Simulation summary

LDA run on orthorhombic ordered Ba0.5Sr0.5CaZnN2 in Amm2, #38 finished: transverse wave speed c_T in a polycrystalline solid = 2.565 km/s, elastic Debye temperature θ_D = 330.0 K
r2SCAN+D3(BJ) run on monoclinic Bi2In2Sb2Te9 in C2/m, #12, 2D sheet, N = 2 layers finished: E_vac − E_CBM = 4.81 eV